Experimentally, unstrained InAs0.4Sb0.6 (alloy, F-43m) has an optical gap of 0.1 eV (298 K, approximate composition of gap minimum; may be raised by Moss-Burstein shift, optical absorption). At the HISS level, orthorhombic ordered InAs<sub>0.4</sub>Sb<sub>0.6</sub> in Imm2 (under biaxial strain of -3% in the (001) plane) shows a computed energy gap of 0.45 eV.